First-principles data

formula  system  theory  remark  result
a-SiO$_{2}$ (4.1 OH/nm²)  reaction O-[C5H15N2Si]* + HfCl4 → O-HfCl3* + [C5H15N2Si]Cl at a full inhibitor layer of tris(dimethylamino)(methyl)silane (bound by SiMe(NMe2)3 + H* → SiC5H15N2* + C2H7N; 1.4 per nm²), in-plane cell area 1.45 nm²  optB88-vdW//r2SCAN+rVV10  not checked against measurements; an unconfirmed saddle; one patch of a glass that a learned potential made; other bonds change too; the slab has a lower form  transition-state energy (relative to the separated reactants) 0.64 eV; activation barrier (from the adsorbed state) 1.54 eV
clean (110) facet of W  reaction Ru(dmpd)2 → C14H21Ru* + H* (by C-H scission; Ru(dmpd)2 = bis(2,4-dimethylpentadienyl)ruthenium), in-plane cell area 1.13 nm²  r2SCAN+rVV10  this method missed its lab check on barriers; crowded by its periodic images  transition-state energy (relative to the separated reactants) -4.95 eV
clean (0001) facet of Ru  reaction Ti(NMe2)4 → Ti(NMe2)3* + NMe2* (Ti(NMe2)4 = tetrakis(dimethylamido)titanium) at a full inhibitor layer of acetic acid (bound by AcOH → C2H3O2* + ½ H2; 7.6 per nm²), in-plane cell area 1.57 nm²  optB88-vdW//r2SCAN+rVV10  not checked against measurements; from a constrained structure, not a true saddle; its electronic state is in doubt; the inhibitors move aside, over an unknown barrier  transition-state energy (relative to the separated reactants) 5.80 eV; activation barrier (from the adsorbed state) 6.55 eV; shift of the transition-state energy by the inhibitor (inhibited less uninhibited surface, each at its best site) 8.08 eV
amorphous Si$_{3}$N$_{4}$, surface groups: 4.3 NH$_{2}$/nm² + 4.3 NH/nm²  reaction Mo(C6H6)2 → Mo(C6H6)* + C6H6 at a full inhibitor layer of acetic acid (bound by AcOH + NH2* → C2H3O2* + NH3; 4.3 per nm²), in-plane cell area 1.16 nm²  rev-vdW-DF2//r2SCAN+rVV10  not checked against measurements; a structure isn't fully relaxed; from a constrained structure, not a true saddle; its edge-sharing tetrahedra may be unusually reactive; one patch of a glass that a learned potential made; the slab has a lower form; the true top may be higher  transition-state energy (relative to the separated reactants) 0.71 eV; shift of the transition-state energy by the inhibitor (inhibited less uninhibited surface, each at its best site) -0.65 eV
a-Al$_{2}$O$_{3}$ (7.2 OH/nm²)  reaction [C4H10N]* + MoO2Cl2 → Cl* + [C4H10N]MoO2Cl at a full inhibitor layer of butylamine (bound by BuNH2 + OH* → C4H10N* + H2O; 3.6 per nm²), in-plane cell area 1.11 nm²  rev-vdW-DF2//r2SCAN+rVV10  not checked against measurements; from a constrained structure, not a true saddle; one patch of a glass that a learned potential made; the slab has a lower form  transition-state energy (relative to the separated reactants) 0.74 eV; activation barrier (from the adsorbed state) 1.50 eV